Compound	Symmetry	System	Theory	Remark	Result	expt.
MoRh4	I4/m	(110) surface, 4.3 Å film	optB86b-vdW	-	density of states within about 0.2 eV of the Fermi level 1.976 states/eV per atom	-
wadsleyite-type zinc orthosilicate	-	copper at the silicon position, 1/4 substitution	r²SCAN+rVV10	-	substitution energy 8.89 eV	-
InTi5	Amm2, No. 38	-	r²SCAN	-	volume 18.0 Å³/atom	-
ordered ZnS0.2Te0.8	Imm2, No. 44	(100) facet, d_slab = 4.2 Å	DFT-LDA	-	ionization potential 5.69 eV	-
GaPdNb	I4mm, No. 107	(110) facet, d_slab = 8.2 Å	HISS	-	calculated band gap 0.00 eV	-
AlNi2Ge3	C2221, No. 20	-	GGA-PBEsol	-	formation energy -0.36 eV/atom	-
Cd2OSe	Pnma, No. 62	(100) facet, d_slab = 6.0 Å	r²SCAN	-	mean distance to the nearest neighbour 2.273 Å; distance between the film's outermost nuclei 3.685 Å; shortest distance between two atoms 2.114 Å	-
ordered GaSe0.5S0.5	P-3m1, No. 164	2D sheet, 3 monolayers	PBEsol+D3(BJ)	doubtful	electron affinity 3.77 eV	-
Ni3InAl2	P4/mmm	-	GGA-PBEsol	-	density of states within about 0.2 eV of the Fermi level 0.370 states/eV per atom	-
Ta3W4Mo2	P-3m1	-	EAM (force field)	-	lowest optical phonon at the zone centre (negative if imaginary) 95.18 cm⁻¹	-
In2Rh3Mg	P4/mmm, No. 123	(110) facet, d_slab = 9.0 Å	GGA-PBEsol	-	surface energy 1.61 J/m2	-
Hf2NbCN2	I4mm	(110) surface, 6.7 Å film	HSE	-	work function 2.69 eV	-
In2Ga6AsSb7	Cm	-	optB86b-vdW	-	calculated gap between filled and empty levels 0.000 eV	-
BiCu4Mg	F-43m, No. 216	-	PBEsol+D3(BJ)	-	density of states within about 0.4 eV of the Fermi level 0.306 states/eV per atom	-
Fe2Sr2BaO6	I4/mmm, No. 139	(101) facet, d_slab = 7.6 Å	DFT-LDA	not the ground state	work function 3.34 eV	-
A15 wolfram	-	substitutional sodium impurity (14-fold site), 1/32 substitution	r²SCAN	-	density of states within about 0.4 eV of the Fermi level 0.430 states/eV per atom	-
TaSe2 (tantalum(IV) selenide)	R-3m, No. 166	2D sheet, 1-layer-thick film	r²SCAN+D3(BJ)	-	mean distance to the nearest neighbour 2.593 Å; height between the outermost atoms 3.257 Å; lattice constant a 3.495 Å	-
LaH3	P63/mmc	-	HSE	-	calculated band gap 1.09 eV	LaH3 (Fm-3m): optical gap 1.87 eV
W2Mo3S2Se8	Cm	-	r²SCAN+D3(BJ)	-	lattice constant a 13.07 Å; lattice constant b 3.276 Å; lattice constant c 14.76 Å; density 7.473 g/cm³; mean distance to the nearest neighbour 2.475 Å; β of the conventional cell 108.0 °	-
Cu2Ba2O3	C2/m, No. 12	(100) facet, d_slab = 12.9 Å	r²SCAN	-	ionization potential 3.47 eV	-
In2NiY	Cmcm, No. 63	(001) facet, d_slab = 10.9 Å	mBEEF	-	work function 4.24 eV	-
Cs2NaScH6	Fm-3m	-	WC	-	hole mass (harmonic mean over directions) 1.020 m_e; shear modulus (Hill average) 15.07 GPa; Young's modulus (Hill average) 36.29 GPa; elastic constant C11 34.18 GPa; elastic constant C12 13.56 GPa	-
MgI2	P3m1	Te substituting for I (site 3 of 6), 1 in 24	r²SCAN+D3(BJ)	-	net spin moment of the cell 1 μB; largest spin moment on one atom 0.497 μB	-
Ca4Ba3	I4/mmm, No. 139	(101) facet, d_slab = 9.2 Å	r²SCAN	-	work function 2.58 eV	-
CsMgI3 (cesium magnesium triiodide)	P63/mmc, No. 194	sulfur at the iodine position, 1/18 substitution	r²SCAN	-	lattice constant a 8.298 Å; lattice constant c 6.998 Å; mean distance from the doped site to its 2 nearest neighbours 2.478 Å; change in volume per atom -0.964 %	-
NiScGe	Pnma, No. 62	(010) facet, d_slab = 8.1 Å	PET-OMat-S (machine-learned potential)	-	surface energy 1.54 J/m2	-
GaAl2Cu3Te6	P31m, No. 157	-	GGA-PBEsol	-	density of states within about 0.4 eV of the Fermi level 0.225 states/eV per atom; shear modulus (Hill average) 18.74 GPa; Young's modulus (Hill average) 50.40 GPa; highest zone-centre vibration of the computed cell 344.1 cm⁻¹; energy of mixing from CuGaTe2 and CuAlTe2 in the P3m1 structure -1.288 meV/atom; Poisson's ratio (Hill average) 0.345	-
PtSn4S3Se7	Cm, No. 8	2D sheet, 1-layer-thick film	r²SCAN+rVV10	doubtful	ionization potential 6.28 eV	-
ordered Hf0.5Zr0.5Zn2	F-43m, No. 216	gallium at the zinc position, 1/16 substitution	r²SCAN	-	lattice constant a 7.317 Å; mean distance from the doped site to its 6 nearest neighbours 2.622 Å; change in volume per atom 0.185 %	-
ordered Sn1.5Ge2.5C	Imm2, No. 44	-	rev-vdW-DF2	-	formation energy 0.60 eV/atom	-
CuTiZr2	-	(110) slab, around 11 angstroms thick, outermost copper swapped out for silver	optB88-vdW	-	work function 4.17 eV	-
Zr3Sc3Sn2	Fmmm	-	r²SCAN	-	formation energy -0.42 eV/atom	-